Simulation summary

crystal; system; functional; remark; result
gaseous BMe2(hfac); name: (hexafluoroacetylacetonato)dimethylborane; G0W0@ωB97X-D3(BJ)//ωB97X-D3(BJ); not checked against measurements; "electron binding energy of occupied level 20, numbered downward from the highest with degenerate levels taken together 21.0 eV; electron binding energy of occupied level 21, numbered downward from the highest with degenerate levels taken together 21.8 eV; electron binding energy of occupied level 22, numbered downward from the highest with degenerate levels taken together 21.9 eV; electron binding energy of occupied level 23, numbered downward from the highest with degenerate levels taken together 22.7 eV; electron binding energy of occupied level 24, numbered downward from the highest with degenerate levels taken together 23.1 eV; electron binding energy of occupied level 25, numbered downward from the highest with degenerate levels taken together 24.4 eV"
gaseous InMe3(py); name: trimethyl(pyridine)indium; G0W0@ωB97X-D3(BJ)//ωB97X-D3(BJ); not checked against measurements; "electron binding energy of occupied level 20, numbered downward from the highest with degenerate levels taken together 25.0 eV; electron binding energy of occupied level 21, numbered downward from the highest with degenerate levels taken together 26.0 eV; electron binding energy of occupied level 22, numbered downward from the highest with degenerate levels taken together 29.9 eV"
gaseous Sn(iPr)(NMe2); name: (dimethylamido)(isopropyl)tin; G0W0@ωB97X-D3(BJ)//ωB97X-D3(BJ); not checked against measurements; electron binding energy of occupied level 20, numbered downward from the highest with degenerate levels taken together 27.1 eV